Simulation summary

Q: What does r²SCAN-L give for monoclinic ordered Ta2In0.5Ga0.5 [#12] (+2% biaxial strain in the (001) plane)?
A: The near-Fermi-level density of states (DOS, window half-width ≈ 0.2 eV) is 0.832 states/eV per atom.